Ti3Ag (Pm-3n) (-1% biaxial strain in the (001) plane) was studied in PET-OMat-S (machine-learned potential) (remark: without LO-TO splitting), where its highest Γ-point phonon frequency equals 294 cm^-1.
Within r2SCAN+D3(BJ), MoNbS3Se (P3m1) is found to have a lattice constant a of 3.286 Å, a unit-cell edge length c of 12.36 Å, a ρ of 5.230 g cm⁻³, a nearest-neighbor distance averaged over all atoms of 2.457 Å, a shortest Se–neighbor distance in the first coordination shell of 2.530 Å and a distance from Se to its farthest first-shell neighbor of 2.530 Å.
Within HISS, CoMnNiZn (F-43m) (remark: doubtful) is found to have a lowest zone-center optical phonon frequency (negative if imaginary) of 180.8 cm^-1.
Ba2O3Sr (Immm) ([010] axis strained by +3%, remaining dimensions unchanged) was studied in DFT (PBEsol), where its energy difference ΔE with respect to the unstrained lattice equals 6.913 meV atom⁻¹ and its stress along the uniaxial loading direction (positive for tension) equals 3.584 GPa.
ordered In0.5Ga0.5P0.5As0.5 (P3m1) (-0.8% isotropic strain within the (10-10) plane) was studied in WC (remark: doubtful: the gap is so narrow that the bands may be crossed or inverted), where its theoretical Eg (direct) equals 0.015 eV.
RuRh3Al4 (P4/mmm) was studied in hybrid DFT (HSE06), where its V/N equals 13.1 Å³ per atom.
Within DFT (r2SCAN), YIn2ScN4 (Pm) is found to have a ΔEf of -0.95 eV/atom.
Within DFT (r2SCAN), ordered Hf0.25Zr0.75C (Pm-3m) is found to have a ΔEf of -1.08 eV/atom.